We ran DFT-PBEsol on K₂Hg₂STeSe (Cm) (remark: doubtful) and found that its lattice constant a is 14.45 Å. When CoRhNi₁₀ (I4/mmm) is calculated with DFT-r2SCAN, the lattice constant a is 3.513 Å, the lattice constant c is 21.18 Å, the density is 9.515 g/cm³, the mean distance to the nearest neighbour is 2.465 Å, the shortest distance from Co to its first shell of neighbours is 2.484 Å and the longest distance from Co to its first shell of neighbours is 2.545 Å. We ran DFT-r2SCAN on HfNbCGe (P3̄m1) (ε_biax = +2.4% in the (112̄0) plane) and found that its lattice constant a is 3.312 Å, its lattice constant c is 13.32 Å, its density is 9.551 g/cm³, its mean distance to the nearest neighbour is 2.374 Å, its shortest distance from Ge to its first shell of neighbours is 2.794 Å and its longest distance from Ge to its first shell of neighbours is 2.881 Å. We ran DFT-PBEsol on Ni₂AgCu₅ (C2/m) (ε_biax = +1% in the (010) plane) and found that its lattice constant a is 16.87 Å, its lattice constant b is 2.545 Å, its lattice constant c is 4.445 Å, its density is 9.476 g/cm³, its mean distance to the nearest neighbour is 2.495 Å and its shortest distance from Cu to its first shell of neighbours is 2.470 Å.